Crystal; Case; Theory; Remark; log10 of the site-normalised net rate (s⁻¹) at 150 °C, parallel reactions not considered; log10 of the site-normalised net rate (s⁻¹) at 250 °C, parallel reactions not considered; log10 of the site-normalised net rate (s⁻¹) at 350 °C, parallel reactions not considered
amorphous HfO2 film surface with an areal OH density of 6.7/nm²; "reaction [C5H7O2]* + HfCl4 → Cl* + [C5H7O2]HfCl3* at a full inhibitor layer of acetylacetone (enol) (bound by Hacac + OH* → C5H7O2* + H2O; 3.3 per nm²), 1.19 nm² supercell, gas pressure 10 Pa"; transition-state theory on optB88-vdW//r2SCAN+rVV10; "not checked against measurements; from a constrained structure, not a true saddle; in the adsorbed product the ligand only bridges to the surface; one patch of a glass that a learned potential made; the product can fall back, so it assumes a further step that takes 1 s; the top may be a constrained point on the way into the layer; with estimated vibrations"; 4.1; 3.4; 0.7